With DD-r2SCAN, we obtain for Al at the Si position (Al_Si) in β-Si3N4 (total magnetic moment 1 μB for q = 0 and 0 μB for q = -1) a (−/0) CTL above the VBM of 1.15 eV and a (−/0) CTL below the CBM of 5.80 eV. With LAK + Landauer transport, we obtain for the C dopant at a symmetric tilt grain boundary in bcc Mo (Σ17, boundary plane (530), rotation axis [001]) (at interstitial sites, 1.15 atoms nm⁻² of solute) (remark: the same calculation in r2SCAN missed its lab check on pure metals' clean boundaries; may not be converged) a segregation-induced change in GB specific resistance of -0.078 fΩ m², an area-specific resistance of 0.858 fΩ m², a mean electron reflection probability of 49.8 % and a ballistic Landauer conductance per unit area of 0.5802 ×10¹⁵ S/m². Calculations on HfCl4 adsorbed on bare Ru(10-10) (0.92 nm² cell) with optB88-vdW//r2SCAN+rVV10 (remark: not checked against measurements; its electronic state is in doubt; r2SCAN+rVV10's magnetism here may be an artefact) yield a molecular adsorption energy (negative if bound) of -3.86 eV. Calculations on the complex stacking fault on (1 1 1) with displacement vector 1/6[1 1 -2] in L12 Al3Lu with PBEsol + Landauer transport (remark: the same calculation in r2SCAN missed its lab check on pure metals' clean boundaries) yield an area-specific resistance of 1.08 fΩ m², a mean electron reflection probability of 38.4 % and a ballistic Landauer conductance per unit area of 0.3555 ×10¹⁵ S/m².